Calculations on Zn(CH3)2 + NH2 → Zn(CH2)(CH3) + NH3 (abstraction, gas phase) with ωB97X-D3(BJ) yield a Hirshfeld partial charge on the Zn atom of the first product of 0.46 e, a newly formed N–H bond distance in product 2 of 1.01 angstrom, a Mayer bond index for the N-H bond formed in the second product of 1.00 and a Hirshfeld charge on N in the second product of -0.33 e.